Computed values

compound, symmetry, case, measured, theory, remark, result
orthorhombic barium disilicide, No. 62, -, "band gap = 1.3 eV (orthorhombic, BaSi2 type, 300 K, indirect; one of two listed values)", HSE06, -, calculated widest gap near the Fermi level 1.104 eV; calculated gap between filled and empty levels 1.104 eV
SrBi2S4, Cmcm, "As substituting for S (next to 4 Bi), 12.5% As", -, OFR2, doubtful, calculated widest gap near the Fermi level 0.284 eV